CaS2Sn (space group P21/m, No. 11) by r2SCAN+rVV10 → effective mass of electrons 0.22 m0
AlPdSc2 (space group P4/mmm, No. 123) by r2SCAN → width of the energy range where the principal components of Re ε differ in sign 0.00 eV, average imaginary part of the interband relative permittivity (800–2500 nm) 32
TaRhSi (space group P21/m) by r2SCAN → first-neighbor distance r(Rh–Si) 2.36 Å, first-neighbor distance r(Ta–Si) 2.64 Å
Cs3K2UO6 (space group C2/m) by r2SCAN → orbital-resolved DOS at EF for U 6d (eV⁻¹ per U atom) 0.002, orbital-resolved DOS at EF for U 5f (eV⁻¹ per U atom) 0.26, orbital-resolved DOS at EF for O 2p (eV⁻¹ per O atom) 0.48